| Compound | Space group | Functional | Remark | Formation enthalpy [eV per atom] |
|---|---|---|---|---|
| Pd2Cd3In3 | Amm2 | AM05 | doubtful: it includes the strain energy of another functional's geometry | -0.26 |
| Mg6Sb2N | Fm-3m | PBEsol | - | -0.43 |
| Sc6CoNiIn4 | I4/mmm | mBEEF | doubtful: it includes the strain energy of another functional's geometry | -0.54 |
| MoCrAs4 | Cm | r2SCAN+rVV10 | - | -0.17 |